Calculated properties

formula  symmetry  case  functional  result  observed
BaCu2BiSb  P4/nmm  -  r2SCAN+rVV10  computed band gap 0.00 eV  -
K  Im-3m  -  r2SCAN meta-GGA  ρ_calc 0.85 g/cc; crystal binding energy relative to isolated atoms 0.85 eV per atom; DOS at the Fermi level 0.723 per eV per atom  density 0.86 g/cm³ (bcc), cohesive energy 21.5 kcal/mol
(10-14)-oriented UZrC2 surface  R-3m  -  DFT (PBEsol)  vacuum work function 2.70 eV  -
YCoGa5  P4/mmm  -  r2SCAN meta-GGA  atomic volume 16.9 Å³ per atom  -
Co4Ni3  P63/m  -  DFT (PBEsol)  modulus of rigidity 111 GPa; elastic modulus 289 GPa  -
ZrCuGa2  P4/mmm  -  r2SCAN meta-GGA  elongation of the crystal's equilibrium form 1.13; flatness of the Wulff construction 1; ⟨γ⟩_Wulff 1.69 J m⁻²; formation energy at a particle size of 5 nm -0.264 eV per atom; ECS sphericity 0.98  -
LiAgO  I4/mmm  -  HSE06 hybrid DFT  computed minimum direct energy gap 3.03 eV; computed band gap including spin-orbit coupling 2.39 eV  -
TaTe4  P4/mcc  -  DFT (PBEsol)  modulus of rigidity 21 GPa; elastic modulus 53 GPa  -
Rh2ZnSi  Fm-3m  (210) surface  r2SCAN meta-GGA  surface energy per unit area 1.64 J m⁻²  -
Mg2Ir5BeB2  P4/mbm  -  r2SCAN meta-GGA  net magnetic moment μ 0.00 Bohr magnetons per atom  -
Zr2AuSb3  P-4m2  -  r2SCAN+rVV10  ΔHf -0.63 eV per atom  -
GeNb2O6  C2/c  molybdenum incorporated on the niobium sublattice (Mo_Nb)  the study of a defect (r2SCAN, along one configuration coordinate)  full width at half maximum of the defect emission at room temperature 0.59 eV; HR factor of the defect 6.9  -
NaVO2F2  P21  -  G0W0 with the Bethe-Salpeter equation (from r2SCAN)  lowest direct excitonic transition energy from G₀W₀ and the Bethe–Salpeter equation 3.08 eV; computed electron–hole binding energy counted in the optical gap E_opt 2.07 eV  -
(10-11)-oriented Ni2PtSi4 surface  R-3m  non-spin-polarized  r2SCAN meta-GGA  surface energy per unit area 1.51 J m⁻²  -
SrRh2Ge2  I4/mmm  -  r2SCAN meta-GGA  ΔHf -0.85 eV per atom  -
Pb2SiO6  C2/c  -  r2SCAN meta-GGA  hole polaron level above the VBM 1.20 eV; EST (hole) 0.483 eV  -
ordered Ba0.5Ca0.5Te2  P4/nbm  -  r2SCAN+rVV10  elongation of the crystal's equilibrium form 1; flatness of the Wulff construction 1.09; fractional area of the dominant set of symmetry-equivalent faces on the Wulff polyhedron 34 %; ⟨γ⟩_Wulff 0.54 J m⁻²; formation energy at a particle size of 5 nm -1.186 eV per atom; ECS sphericity 0.955  -
antifluorite Be2C  -  -  derived from r2SCAN, and from the RPA on the lowest face (on RPBE's orbitals, with r2SCAN's relaxation)  Griffith fracture toughness (RPA) 1.30 MPa √m  -
CdSiP2 chalcopyrite  -  -  HSE06 hybrid DFT  computed minimum direct energy gap 2.02 eV; computed band gap including spin-orbit coupling 2.01 eV; ρ_calc 3.96 g/cc; signed distance to the hull of all other phases (positive above) -102 meV atom⁻¹  smallest direct gap 2.71 eV (300 K, reflectance spectra), band gap 2.2 eV (chalcopyrite, 0 K), density 4 g/cm³ (chalcopyrite)
CaZnSi2O6 clinopyroxene  -  -  an estimate of Ce³⁺'s light (r2SCAN+U ΔSCF and a learned potential's force constants)  estimated Stokes shift for trivalent cerium 0.26 eV; predicted full width at half maximum of each of the two Ce³⁺ emission sub-bands at room temperature 215 meV  -
(111)-oriented Cs8Hg7TiH8F48 surface  Cm  -  r2SCAN meta-GGA  surface energy per unit area 0.15 J m⁻²  -
(11-22)-oriented Zr5Sb3N surface  P63/mcm  -  r2SCAN meta-GGA  r2SCAN molecular adsorption energy of H2 -0.45 eV  -
Ba8AgTa7O16N8  P4mm  -  r2SCAN meta-GGA  atomic volume 14.3 Å³ per atom  -
Sr2NiMoO6  C2/m  -  HSE06 hybrid DFT  net magnetic moment μ 0.00 Bohr magnetons per atom  -